CuAsO4 [C2/c]; DFT-PBEsol; modulus of rigidity (Hill average) 20.14 GPa; Hill-averaged Young's modulus 49.12 GPa; Hill-averaged Poisson ratio 0.219
FrAt [Pm-3m]; PET-MAD-S 1.6 (machine-learned potential); modulus of rigidity (Hill average) 4.81 GPa; Hill-averaged Young's modulus 11.24 GPa; C11 13.20 GPa; C12 1.84 GPa; C44 4.31 GPa; Hill-averaged Poisson ratio 0.167
Cd2Hg2SSe3 [Amm2]; DFT-r2SCAN; modulus of rigidity (Hill average) 14.61 GPa; Hill-averaged Young's modulus 40.13 GPa; E_mix (ref. Cd4SSe3 and Hg4SSe3, both Amm2) 4.594 meV per atom; Hill-averaged Poisson ratio 0.373; v_L (polycrystal) 3.323 km/s; transverse elastic wave velocity in the polycrystal 1.494 km/s
Ba4Sr8Mg3In [I4mm]; PET-OMat-S (machine-learned potential); modulus of rigidity (Hill average) 7.91 GPa; Hill-averaged Young's modulus 19.63 GPa; highest Γ-point phonon frequency of the simulation cell 149.7 cm^-1; E_mix (ref. BaSr2Mg and BaSr2In, both P4mm) 4.344 meV per atom; Hill-averaged Poisson ratio 0.240; v_L (polycrystal) 2.736 km/s
Ca2Al3Ga5 [C222]; PET-MAD-S 1.6 (machine-learned potential); modulus of rigidity (Hill average) 19.39 GPa; Hill-averaged Young's modulus 52.42 GPa; highest Γ-point phonon frequency of the simulation cell 303.8 cm^-1; E_mix (ref. CaAl4 and CaGa4, both I4/mmm) -63.05 meV per atom; Hill-averaged Poisson ratio 0.352; v_L (polycrystal) 4.443 km/s
Cd4HgS2Te2Se [Cm]; Stillinger-Weber (force field); modulus of rigidity (Hill average) 25.68 GPa; Hill-averaged Young's modulus 65.96 GPa; highest Γ-point phonon frequency of the simulation cell 352.9 cm^-1; E_mix (ref. Cd4HgS2Se3 and Cd4HgS2Te3, both Cm) -0.447 meV per atom; Hill-averaged Poisson ratio 0.284; v_L (polycrystal) 3.756 km/s
CaCdC4N4S4 [C2]; DFT-PBEsol; modulus of rigidity (Hill average) 6.06 GPa; Hill-averaged Young's modulus 15.52 GPa; highest Γ-point phonon frequency of the simulation cell 2040 cm^-1; Hill-averaged Poisson ratio 0.281; v_L (polycrystal) 2.880 km/s; transverse elastic wave velocity in the polycrystal 1.590 km/s
LaCo2Ga5 [Immm]; PET-OMat-S (machine-learned potential); modulus of rigidity (Hill average) 39.38 GPa; Hill-averaged Young's modulus 102.3 GPa; Hill-averaged Poisson ratio 0.299; v_L (polycrystal) 4.345 km/s; transverse elastic wave velocity in the polycrystal 2.327 km/s; elastic-constant Debye temperature T_D 299.3 K
Rb4SSe [P4/mmm]; DFT-PBEsol; modulus of rigidity (Hill average) 7.50 GPa; Hill-averaged Young's modulus 19.53 GPa; C11 25.98 GPa; C12 12.97 GPa; C13 10.25 GPa
InGa7P6As2 [Cm]; DFT-PBEsol; modulus of rigidity (Hill average) 46.92 GPa; Hill-averaged Young's modulus 117.2 GPa; Hill-averaged Poisson ratio 0.249; calculated Vickers hardness (empirical relation) 7.084 GPa
Y4Co3Ga [Pmm2]; PET-OMat-S (machine-learned potential); modulus of rigidity (Hill average) 22.56 GPa; Hill-averaged Young's modulus 60.95 GPa; Hill-averaged Poisson ratio 0.351; v_L (polycrystal) 4.072 km/s; transverse elastic wave velocity in the polycrystal 1.952 km/s; elastic-constant Debye temperature T_D 236.4 K
Ag7Al3 [Pmm2]; EAM (force field); modulus of rigidity (Hill average) 29.48 GPa; Hill-averaged Young's modulus 80.57 GPa; Hill-averaged Poisson ratio 0.366; v_L (polycrystal) 4.121 km/s; transverse elastic wave velocity in the polycrystal 1.893 km/s; elastic-constant Debye temperature T_D 247.6 K
Co2Pt2Cu [Imm2]; EAM (force field); modulus of rigidity (Hill average) 53.98 GPa; Hill-averaged Young's modulus 148.2 GPa; Hill-averaged Poisson ratio 0.373; v_L (polycrystal) 4.204 km/s; transverse elastic wave velocity in the polycrystal 1.893 km/s; elastic-constant Debye temperature T_D 273.2 K
Ta2NbSe6H3 [Cm]; PET-MAD-S 1.6+D3(BJ) (machine-learned potential); modulus of rigidity (Hill average) 30.11 GPa; Hill-averaged Young's modulus 75.50 GPa; highest Γ-point phonon frequency of the simulation cell 1342 cm^-1; E_mix (ref. TaSe2H and NbSe2H, both R3m) 1.852 meV per atom; Hill-averaged Poisson ratio 0.254
Y3WHf3N8 [R-3m]; MACE-MPA-0 (machine-learned potential); modulus of rigidity (Hill average) 121.2 GPa; Hill-averaged Young's modulus 302.0 GPa; C11 360.5 GPa; C12 118.4 GPa; C13 114.4 GPa; C33 368.4 GPa
Sc2AsSe [R-3m]; MACE-MPA-0 (machine-learned potential); modulus of rigidity (Hill average) 51.01 GPa; Hill-averaged Young's modulus 123.6 GPa; C11 137.5 GPa; C12 34.93 GPa; C13 45.04 GPa; C33 119.0 GPa
SrPt2InSb [P21/m]; PET-OMat-S (machine-learned potential); modulus of rigidity (Hill average) 12.47 GPa; Hill-averaged Young's modulus 35.59 GPa; Hill-averaged Poisson ratio 0.427; v_L (polycrystal) 3.136 km/s; transverse elastic wave velocity in the polycrystal 1.118 km/s; elastic-constant Debye temperature T_D 131.5 K
Sc2CF2 MXene; DFT-HSE06; modulus of rigidity (Hill average) 39.76 GPa; Hill-averaged Young's modulus 93.14 GPa; C11 259.4 GPa; C12 59.73 GPa; C13 15.41 GPa; C33 15.03 GPa
Nb3Co4Ge4 [Immm]; MACE-MPA-0 (machine-learned potential); modulus of rigidity (Hill average) 89.75 GPa; Hill-averaged Young's modulus 236.3 GPa; highest Γ-point phonon frequency of the simulation cell 315.8 cm^-1; Hill-averaged Poisson ratio 0.316; v_L (polycrystal) 6.232 km/s; transverse elastic wave velocity in the polycrystal 3.230 km/s
Li4V4Os4SnPb3 [P-43m]; SOGGA; modulus of rigidity (Hill average) 39.43 GPa; Hill-averaged Young's modulus 109.8 GPa; highest Γ-point phonon frequency of the simulation cell 419.3 cm^-1; E_mix (ref. LiVOsSn and LiVOsPb, both F-43m) -0.002 meV per atom; Hill-averaged Poisson ratio 0.393; v_L (polycrystal) 4.305 km/s
MnPdPtO6 [P312]; rev-vdW-DF2; modulus of rigidity (Hill average) 46.02 GPa; Hill-averaged Young's modulus 113.8 GPa; maximum local spin moment 2.742 μB; E_mix (ref. MnPd2O6 and MnPt2O6, both P-31m) -4.580 meV per atom; Hill-averaged Poisson ratio 0.236
chalcopyrite CdGeP2 [I-42d]; PET-MAD-S 1.6+D3(BJ) (machine-learned potential); modulus of rigidity (Hill average) 34.77 GPa; Hill-averaged Young's modulus 89.92 GPa; C11 107.7 GPa; C12 57.81 GPa; C13 57.98 GPa; C33 91.49 GPa
Mn2Ni12AlCd [I4/mmm]; MACE-MPA-0 (machine-learned potential); modulus of rigidity (Hill average) 81.05 GPa; Hill-averaged Young's modulus 209.8 GPa; highest Γ-point phonon frequency of the simulation cell 296.3 cm^-1; E_mix (ref. MnNi6Cd and MnNi6Al, both P4/mmm) 4.887 meV per atom; Hill-averaged Poisson ratio 0.294; v_L (polycrystal) 5.755 km/s
TaNb3Au8 [Immm]; PET-OMat-S (machine-learned potential); modulus of rigidity (Hill average) 65.54 GPa; Hill-averaged Young's modulus 175.5 GPa; highest Γ-point phonon frequency of the simulation cell 188.6 cm^-1; E_mix (ref. NbAu2 and TaAu2, both P6/mmm) 0.210 meV per atom; Hill-averaged Poisson ratio 0.339; v_L (polycrystal) 4.087 km/s
SrPdIn2Ga2 [Cmc21]; PET-OMat-S (machine-learned potential); modulus of rigidity (Hill average) 21.43 GPa; Hill-averaged Young's modulus 56.02 GPa; highest Γ-point phonon frequency of the simulation cell 178.7 cm^-1; E_mix (ref. SrPdIn4 and SrPdGa4, both Cmcm) 31.05 meV per atom; Hill-averaged Poisson ratio 0.307; v_L (polycrystal) 3.382 km/s
B4AlSb2PAs2 [Imm2]; PET-MAD-S 1.6 (machine-learned potential); modulus of rigidity (Hill average) 80.35 GPa; Hill-averaged Young's modulus 192.4 GPa; highest Γ-point phonon frequency of the simulation cell 645.2 cm^-1; E_mix (ref. B4AlP3As2 and B4AlSb3As2, both Imm2) 12.10 meV per atom; Hill-averaged Poisson ratio 0.198; calculated Vickers hardness (empirical relation) 12.13 GPa
Co3CuAu4In4 [P2/m]; PET-OMat-S (machine-learned potential); modulus of rigidity (Hill average) 40.42 GPa; Hill-averaged Young's modulus 105.8 GPa; highest Γ-point phonon frequency of the simulation cell 238.8 cm^-1; E_mix (ref. CuAuIn and CoAuIn, both Imma) -2.123 meV per atom; Hill-averaged Poisson ratio 0.308; v_L (polycrystal) 3.676 km/s
Au3InSb2 [Cmcm]; PET-OMat-S (machine-learned potential); modulus of rigidity (Hill average) 13.21 GPa; Hill-averaged Young's modulus 37.45 GPa; highest Γ-point phonon frequency of the simulation cell 162.7 cm^-1; Hill-averaged Poisson ratio 0.418; v_L (polycrystal) 2.926 km/s; transverse elastic wave velocity in the polycrystal 1.100 km/s
stannic sulfide (SnS2) [P42/nmc]; rVV10; modulus of rigidity (Hill average) 14.01 GPa; Hill-averaged Young's modulus 36.55 GPa; C11 93.69 GPa; C12 8.01 GPa; C13 21.02 GPa; C33 28.81 GPa
Co2RuNiCu3 [Amm2]; SevenNet-0 (machine-learned potential); modulus of rigidity (Hill average) 41.10 GPa; Hill-averaged Young's modulus 112.9 GPa; highest Γ-point phonon frequency of the simulation cell 253.0 cm^-1; E_mix (ref. Co3NiCu3 and Ru3NiCu3, both I4mm) -6.433 meV per atom; Hill-averaged Poisson ratio 0.374; v_L (polycrystal) 4.651 km/s
CsRbCdNiF6 [F-43m]; DFT-PBEsol (remark: not the ground state); modulus of rigidity (Hill average) 32.56 GPa; Hill-averaged Young's modulus 84.92 GPa; highest Γ-point phonon frequency of the simulation cell 466.4 cm^-1; maximum local spin moment 1.667 μB; E_mix (ref. Rb2CdNiF6 and Cs2CdNiF6, both Fm-3m) 2.135 meV per atom; Hill-averaged Poisson ratio 0.304
Ga2Al5Sb7 [R3m]; PET-OMat-S (machine-learned potential); modulus of rigidity (Hill average) 28.21 GPa; Hill-averaged Young's modulus 70.77 GPa; C11 90.54 GPa; C12 29.52 GPa; C13 23.91 GPa; C33 96.37 GPa